DFT results

crystal, space group, system, method, remark, result
Al(CH3)3 adsorbed on Al/Sc-terminated Al3Sc(111) precovered with 16.4 Al per nm², -, 1.16 nm² cell, RPBE//rev-vdW-DF2, the same calculation in rev-vdW-DF2 missed its lab check on clean surfaces; the surface itself rearranges; an adsorbed state may be short-lived, "surface binding energy of the adsorbate, E_b (negative if bound) -0.50 eV; adsorption energy difference from the bare surface (positive if weaker) -0.30 eV"
wurtzite CdS, P6_3mc, interstitial oxygen (O_i), r2SCAN+rVV10, the spin is unsure; a lower state may be missing, "unpaired electron count at charge +1 1; unpaired electron count at charge 0 0.0; unpaired electron count at charge -2 0.0; O site-projected magnetic moment inside the PAW augmentation sphere, defect charge +1 0.24 Bohr magnetons"
Ru(cyclo[CCHCHCHCH])Cp adsorbed on Ru(10-11), -, -, optB88-vdW//rev-vdW-DF2, the same calculation in rev-vdW-DF2 missed its lab check, "formation energy with Ru(s), CH4(g) and H2(g) as reference states 8.39 eV"
unimolecular decomposition of CH2F2(g) to CH2F(g) and F(g), -, -, B2GP-PLYP-D3(BJ)//ωB97X-D3(BJ), not checked against measurements, 0 K bond dissociation energy 5.00 eV
H at an interstitial site in amorphous In-Ga-Zn oxide (In:Ga:Zn = 3:1:2 at. ratio), -, 168-atom sample no. 5, HSE06 + transition-state theory with r2SCAN prefactors, "a learned potential made the glass; the activation energy is too high, to judge by measurements; the highest saddle's energy is only estimated", log₁₀(D / cm² s⁻¹) in charge state +1 at 100 °C -16.9; log₁₀(D / cm² s⁻¹) in charge state +1 at 200 °C -13.6; log₁₀(D / cm² s⁻¹) in charge state +1 at 300 °C -11.5; log₁₀(D / cm² s⁻¹) in charge state +1 at 400 °C -10.0
gas-phase dissociative ionization e⁻ + AlMe(NH2) → Al(NH2) + CH3⁺ + 2 e⁻, -, -, B2GP-PLYP-D3(BJ)//ωB97X-D3(BJ), not checked against measurements, thermodynamic threshold energy at 0 K 11.42 eV
gas-phase dissociative electron attachment e⁻ + AuMe2(PMe3) → AuMe(PMe3) + CH3⁻, -, -, r2SCAN-D4//ωB97X-D3(BJ), not checked against measurements, thermodynamic threshold energy at 0 K 0.37 eV
SiH2(NEt2)2 adsorbed on amorphous HfO2 with 6.7 OH per nm², -, "coverage 0.42 per nm², intact", rev-vdW-DF2//r2SCAN+rVV10, "not checked against measurements; one small patch, and a learned potential made the glass", "adsorption energy, negative when adsorption is favourable -1.11 eV"